Q: What does HISS give for V_O near the interface of amorphous SiO$_2$ deposited on monolayer MoS$_2$ (8.0 Å into the amorphous SiO2 from interface 1, total charge 0, reaction: Si-Si + a free H atom → Si• + H-Si, or a bridge of H) (remark: one path at one site in one model; may include a change elsewhere in the stack; not checked against measurements)?
A: The E$_{initial}$ (ref. neutral site + isolated H atom) is 0.14 eV, the saddle-point energy relative to the neutral site and a free H atom is 0.20 eV and the FS energy w.r.t. neutral site + H atom at infinite separation is -1.61 eV.